When amorphous SiO2/largely crystalline HfO2 with an oxide layer of In, at 10.9×10¹⁴ cations/cm² is calculated with r²SCAN with HSE06's opening (remark: a learned potential made the glass; this method failed its lab check), the calculated slab energy gap (Ec − Ev) is 3.546 eV.
When the amorphous-SiO2/mostly crystalline HfO2 interface with an oxide layer of Ti and Ta in a 75:25 ratio is calculated with r²SCAN with HSE06's opening (remark: a learned potential made the glass), the calculated slab energy gap (Ec − Ev) is 4.263 eV.
We ran r²SCAN with HSE06's opening on amorphous SiO2/largely crystalline HfO2 with an oxide layer of 75% Ge and 25% Ce (remark: a learned potential made the glass) and found that its calculated slab energy gap (Ec − Ev) is 2.696 eV.
We ran r²SCAN with HSE06's opening on the amorphous-SiO2/mostly crystalline HfO2 interface with an oxide layer of Gd and Y in a 50:50 ratio (remark: a learned potential made the glass; 4f levels left out) and found that its calculated slab energy gap (Ec − Ev) is 4.957 eV.
We ran r²SCAN with HSE06's opening on the amorphous SiO2/largely crystalline HfO2 stack with an Mg–Sr oxide layer (50% Mg, 50% Sr) at a total cation areal density of 10.9×10¹⁴ cm⁻² (remark: a learned potential made the glass; this method failed its lab check) and found that its calculated slab energy gap (Ec − Ev) is 4.651 eV.
When the amorphous-SiO2/mostly crystalline HfO2 interface with an oxide layer of Lu and Gd in a 75:25 ratio is calculated with r²SCAN with HSE06's opening (remark: a learned potential made the glass; 4f levels left out), the calculated slab energy gap (Ec − Ev) is 5.052 eV.
When the amorphous-SiO2/mostly crystalline HfO2 interface with an oxide layer of Sn and Mo in a 75:25 ratio is calculated with r²SCAN with HSE06's opening (remark: a learned potential made the glass), the calculated slab energy gap (Ec − Ev) is 3.297 eV.
When the amorphous-SiO2/mostly crystalline HfO2 interface with an oxide layer of Sn and Sr in a 75:25 ratio is calculated with r²SCAN with HSE06's opening (remark: a learned potential made the glass), the calculated slab energy gap (Ec − Ev) is 3.731 eV.
We ran r²SCAN with HSE06's opening on the amorphous-SiO2/mostly crystalline HfO2 interface with an oxide layer of Rb and Tb in a 50:50 ratio (remark: a learned potential made the glass; 4f levels left out) and found that its calculated slab energy gap (Ec − Ev) is 4.547 eV.
When the GaO_x-layered amorphous SiO2/largely crystalline HfO2 stack at a cation areal density of 3.6×10¹⁴ cm⁻² is calculated with r²SCAN with HSE06's opening (remark: a learned potential made the glass; this method failed its lab check), the calculated slab energy gap (Ec − Ev) is 4.979 eV.
We ran r²SCAN with HSE06's opening on SiO2(amorphous)/HfO2(largely crystalline) with a layer of TmO_x (remark: a learned potential made the glass; 4f levels left out) and found that its calculated slab energy gap (Ec − Ev) is 4.944 eV.
We ran r²SCAN with HSE06's opening on the amorphous-SiO2/mostly crystalline HfO2 interface with an oxide layer of Y and W in a 75:25 ratio (remark: a learned potential made the glass) and found that its calculated slab energy gap (Ec − Ev) is 4.248 eV.